Calculated properties

compound & space group & case & functional & remark & result \\
\hline
InGaZnO4 & P2/m & Sb on Ga's site, with its cations ordered, net spin 1 μB at charge +1 and 0 μB at charge 0 & HSE06 + one-dimensional multiphonon theory & one charge is never the lowest (negative U); near or past the s-wave limit, so it only shows fast capture; such values missed their lab check badly, and real capture can be far faster & direct multiphonon capture cross-section at 300 K (electron capture at charge +1) 4.1e-13 cm²; direct multiphonon capture cross-section at 150 K (electron capture at charge +1) 4.3e-13 cm²; direct multiphonon capture cross-section at 450 K (electron capture at charge +1) 3.8e-13 cm²; direct multiphonon capture coefficient at 300 K (electron capture at charge +1) 9.5e-06 cm³/s; activation energy of the capture cross-section near 300 K (electron capture at charge +1) 0.00 eV \\
w-AlN & - & Fe$_\text{Al}$ center, defects with charge +1 and 4 unpaired electrons, no phonon scattering by free carriers, mean over crystal directions & r2SCAN + T-matrix and Boltzmann transport & this method missed its lab check on dopants that give free carriers; the defect's scattering is probably a little low; leaves out scattering by the defect's spin or reorientation; sensitive to a small gap between the defect's levels & lattice thermal conductivity at 300 K (1e17 defects/cm³) 344 W/(m K); lattice thermal conductivity at 300 K (1e18 defects/cm³) 336 W/(m K); lattice thermal conductivity at 300 K (1e19 defects/cm³) 286 W/(m K); lattice thermal conductivity at 300 K (1e20 defects/cm³) 152 W/(m K); lattice thermal conductivity at 300 K (1e21 defects/cm³) 51.7 W/(m K) \\
the reaction CH3C(C)CHC(C)CH3* → CH3C(C)CHC(C)CH2* + H* on Ru(0001) & - & - & harmonic transition-state theory on r2SCAN+rVV10//rev-vdW-DF2 & the same calculation in rev-vdW-DF2 missed its lab check on barriers & log10 of the forward rate constant in s⁻¹ (200 °C) 3.1; log10 of the forward rate constant in s⁻¹ (300 °C) 4.8; log10 of the forward rate constant in s⁻¹ (400 °C) 6.0; log10 of the backward rate constant in s⁻¹ (300 °C, per site at unit coverages) 4.0 \\
pristine Cu(111) & - & tetrakis(ethylmethylamido)hafnium adsorbed on a full inhibitor layer of acetylacetone (enol) (bound by Hacac → C5H7O2* + ½ H2; 2.7 per nm²), cell footprint 1.48 nm², gas pressure set to 10 Pa & transition-state theory on r2SCAN+rVV10 & not checked against measurements; the inhibitors move aside, over an unknown barrier; with estimated vibrations & log10 of the equilibrium fractional coverage by the intact molecule, ignoring reactions (250 °C) -5.3 \\
Y-substituted rutile TiO$_{2}$ (8-f.u. supercell, 2 Y_Ti, 1 oxygen vacancy) & - & -2% biaxially strained (001) film, most stable arrangement identified, orthorhombic Imm2 & HSE06 on r2SCAN+rVV10 geometries & not checked against measurements & calculated band gap 4.21 eV \\
β-Si3N4(0001) with 6.0 OH and 6.0 NH per nm² & - & ordered monolayer of the silanetriol C10H7F17O3Si (O-H* + R-Si(OH)3 → O-Si(OH)2R* + H2O, R = 1H,1H,2H,2H-perfluorodecyl), 2 molecules per nm², 1 per cell & rev-vdW-DF2 & this kind of calculation missed its lab check; such tilts were far too large; the silanes aren't cross-linked & tilt of the tails from the surface normal 59 degrees \\
a free-standing (-111) film of 5 cation layers cut from monoclinic (P21/c) HfO2 & - & with 1 H2O taken up on each face per 44 Å² cell & one-shot HSE06 on r2SCAN+rVV10 orbitals and geometries & not checked against measurements; sensitive to the arrangement of H & change in ionisation energy from the bare film (from the bulk band edge, mean of both faces) -0.83 eV \\
D019 Al$_{3}$Y & - & relaxed using the r2SCAN functional & r2SCAN with spin–orbit coupling + Boltzmann transport with a constant mean free path & not checked against measurements & transverse orbital magnetoresistance Δρ/ρ (averaged over three axes, with field times mean free path at 100 T nm) 2.5 %; transverse orbital magnetoresistance Δρ/ρ (averaged over three axes, with field times mean free path at 1000 T nm) 58 %; longitudinal orbital magnetoresistance Δρ/ρ (averaged over three axes, with field times mean free path at 100 T nm) 1.3 %; longitudinal orbital magnetoresistance Δρ/ρ (averaged over three axes, with field times mean free path at 1000 T nm) 31 % \\